## Co8Al [I4/mmm, tetragonal]
r²SCAN results
nearest neighbours (Co–Co): 2.42 Å
nearest neighbours (Co–Al): 2.54 Å

## LaScIr4 [F-43m, cubic]
r²SCAN results
nearest neighbours (Ir–Ir): 2.66 Å
nearest neighbours (La–Ir): 3.13 Å
nearest neighbours (Sc–Ir): 3.13 Å